Formula  Space group  Case  Method  Site-averaged isomer shift δ$_{IS}$ (CaSnO$_3$ or SnO$_2$ reference) [mm/s]
intermetallic YVNi$_2$Sn$_2$  Pmn2$_1$, No. 31  Sn-119 Mossbauer data  r²SCAN  1.61
intermetallic Ba$_2$ZnSn$_2$  C2/m, No. 12  Sn-119 Mossbauer data  r²SCAN  2.02
intermetallic CaAgSn$_2$  Cmcm, No. 63  Sn-119 Mossbauer data  r²SCAN  2.02
HgSn$_3$SbAs  P2$_1$/m, No. 11  Sn-119 Mossbauer data  r2SCAN+rVV10  2.65